First-principles data

[r2SCAN molecular dynamics] a-Si3N4 with NH2 and NH (reconstructed) + 5.2 HF nm⁻², recoil ejection of SiF(NH2)2 from the surface, kick along the outward normal to the group SiF(NH2)2 as a whole, which has 1 Si-N bond to the surface and whose Si lies 1.87 Å below the highest atom, 1.16 nm² cell at 0 K (remark: not checked against measurements; a learned potential made the glass; the threshold for a recoil of one of its atoms alone could be quite different): threshold energy for recoil ejection = 11.0 eV, threshold recoil energy divided by the unrelaxed removal energy = 2.00
[r2SCAN+rVV10] free-standing wurtzite (P6_3mc) AlN(0001) slab with 6 cation layers, 2×2 cell, with 1 × (NH2⁻ added on the positive face and H⁺ added on the negative face) per 33 Å² cell (remark: not checked against measurements; without spin, though a triplet is lower in r2SCAN+rVV10; includes the effect of the field from its faces' net charge; it may have no barrier to the lower form; only metastable): excess stress per surface in the direction of the 6.20 Å cell edge (positive values tensile) = -4.38 N/m, half the slab's total excess 2D stress perpendicular to the 6.20 Å lattice vector (tensile positive) = -3.51 N/m, magnitude of the excess stress σxy per face (x along the 6.20 Å cell edge) = 0.76 N/m
[HSE06] monoclinic HfO2 (P21/c), Al on Hf's site next to Sc on Hf's site, charge -1, spin 1/2, about C1 symmetry, nucleus: Hf with 7 O at 2.03 to 2.29 Å, 2.12 Å from the atom with the most spin (remark: this charge is never the stable one): atomic spin population (Voronoi partitioning) = -0.017 electrons, l = 0 projected spin population in the atom's PAW sphere = -0.001 electrons, l = 1 component of the spin population in the atom's PAW sphere = -0.001 electrons, d-orbital spin population in the atom's PAW sphere = -0.017 electrons
[harmonic transition-state theory on optB88-vdW//rev-vdW-DF2] the reaction SiF2CH3* → CH3* + SiF2* on Mo/Si-terminated tetragonal MoSi2(110) (remark: the same calculation in rev-vdW-DF2 missed its lab check on barriers): base-10 logarithm of the forward reaction rate constant in s⁻¹ at 200 °C = 2.0, base-10 logarithm of the forward reaction rate constant in s⁻¹ at 300 °C = 3.8, base-10 logarithm of the forward reaction rate constant in s⁻¹ at 400 °C = 5.0, log10 of the site-normalized backward rate constant in s⁻¹ at unit coverages, 300 °C = 8.6
[RPBE on r2SCAN+rVV10 geometries] short-circuited Mo(110)/Pca2_1-Hf0.5Zr0.5O2(001)/Mo(110) heterostructure, 8 cation planes thick, ordered alloy, bcc Mo strained to fit the film, abrupt single-domain model, polarization counted from cubic fluorite, with 1/2 O removed for each outermost cation at its top interface, at the top electrode (remark: the same calculation in r2SCAN+rVV10 missed its lab check; includes any change in the interface's bonding): Φn(P away from electrode) − Φn(P toward electrode) = 0.35 eV
[HSE06 on r2SCAN geometries] amorphous InGaZnO_x (In/Ga/Zn molar ratio 1/1/4), O atom (bonded to 4 Zn at 1.90 to 2.27 Å), defect-free, quenched sample 5 (remark: such values missed their lab check; a learned potential made the glass): C_Q(¹⁷O) = -2.17 MHz
[PBEsol] pristine Si(001)(2×1), band of the Si-C stretch of CH3 bonded to Si (one mode per cell) at the reacting site after the step SiH3CH3(g) → SiH2CH3* + H* (at the two atoms of one dimer (bare Si and bare Si)), 2.4 nm² cell (remark: the product may have lower forms): band position (harmonic approximation) = 697 cm⁻¹
[r2SCAN] trigonal W2C (P-31m, trigonal), vacancy-mediated migration of Hf, on W's site, paired with a vacancy of W (remark: not checked against measurements; activation energies built on it missed their lab check): barrier to migration parallel to the (001) plane = 3.06 eV, upper bound on the 3D migration barrier = 3.24 eV, highest saddle-point energy for solute jumps, relative to the most stable solute–vacancy pair = 2.84 eV
[r2SCAN+rVV10 on rescaled rev-vdW-DF2 geometries] outward diffusion of H at the Si-terminated Mo3Si(110) surface, the most weakly bound atom of an adsorbed layer of 10.3 H atoms/nm² (7 per cell), with the others left on the surface, from its most stable site up to 2.15 Å deep to that on the surface (remark: not checked against measurements; a lower route may have been missed): overall activation barrier Ea (not ZPE-corrected) = 0.42 eV
[HSE06 ΔSCF on r2SCAN geometries] HfZrO4 (Pc), Si on Hf's site next to Ta on Hf's site, polar orthorhombic phase, Hf and Zr in alternate (001) planes, charge +1, atom: Ta with 7 O at 1.91 to 2.29 Å, part of the defect (remark: such values missed their lab check, which had only other elements; the frozen core may make Ta's shifts 10 to 20% too large): Ta 4f XPS chemical shift vs. Ta on the Hf site (q = +1) = -0.35 eV
[r2SCAN] amorphous In-Ga-Zn oxide (In:Ga:Zn = 1:3:6), Zn atom (bonded to 4 O at 1.91 to 2.01 Å), defect-free, quenched sample 8 (remark: such values missed their lab check; a learned potential made the glass; the sign means little, as η is near 1): C_Q(⁶⁷Zn) = -21.2 MHz, EFG asymmetry parameter η = 0.92
[r2SCAN] a-InGaZnO4, O atom (bonded to 1 In and 2 Zn; to 1 In and 3 Zn without the defect; 2.93 Å from the defect) at an O vacancy with one H 2.2 Å away (charge -1; as H on metal; the missing O was bonded to 1 Ga and 2 Zn; the metals nearest to the vacant site are Zn at 1.6 Å, Ga at 1.7 Å, Zn at 1.7 Å, Zn at 2.7 Å and Zn at 3.3 Å) (remark: not checked against measurements; a learned potential made the glass; it may ionize in a larger cell; metals trap two of the electrons, and in HSE06 such forms are almost never as stable as charge +1; without the cell's charged background, about 0.2 eV higher per unit of positive charge; with the core hole its sign may differ): initial-state O 1s core-level binding energy shift relative to the O average in the defect-free film = -0.27 eV, defect-induced initial-state shift in the O 1s binding energy of the same atom = -0.48 eV